Calculated properties

At the r²SCAN level, tetragonal LiAlSe2 in I-42d, No. 122 shows a shear modulus of 20 GPa and a Young's modulus of 51 GPa.

At the r²SCAN level, the (31-1) surface plane of monoclinic Zr2CoGe2 in C2/m, No. 12 shows a work function of 4.10 eV.